{"compound": "AlGaIn2P4", "space_group": "Cm", "system": "biaxially strained by -3.6% in the (100) plane", "method": "GW (G0W0@HSE06)", "computed smallest direct gap [eV]": 1.946}
{"compound": "Pd2FeCr2", "space_group": "Cmcm", "method": "GGA-PBEsol", "density of states within about 0.4 eV of the Fermi level [states/eV per atom]": 0.996, "spin polarisation near the Fermi level [%]": -3.24, "shear modulus (Hill average) [GPa]": 62.36, "Young's modulus (Hill average) [GPa]": 169.5, "highest zone-centre vibration of the computed cell [cm⁻¹]": 319.9, "largest spin moment on one atom [μB]": 2.481}
{"compound": "CuSrGe3", "space_group": "I4mm", "method": "vdW-DF-C09", "energy of formation [eV per atom]": -0.4}
{"compound": "Lu2RuNi3", "space_group": "R-3m", "system": "-3.6% biaxial strain in the (10-10) plane", "method": "PET-OMat-S (machine-learned potential)", "remark": "without LO-TO splitting", "top optical phonon [cm⁻¹]": 314}
{"compound": "IrRuSrAs2", "space_group": "I-4m2", "method": "r²SCAN", "density [g/cm³]": 8.736, "mean distance to the nearest neighbour [Å]": 2.619, "lattice constant a [Å]": 4.109, "lattice constant c [Å]": 11.95, "mean distance from the Sr site to its 22 nearest neighbours [Å]": 3.677}
{"compound": "Zn2Mg2Se3Te", "space_group": "Cm", "method": "GGA-PBEsol", "energy of formation [eV per atom]": -0.9}
{"compound": "Si4GeSn3", "space_group": "Pmm2", "method": "MACE-MPA-0 (machine-learned potential)", "energy of formation [eV per atom]": 0.1}
{"compound": "Cs2AsOF5", "space_group": "I4mm", "method": "GGA-PBEsol", "remark": "without LO-TO splitting", "top optical phonon [cm⁻¹]": 843}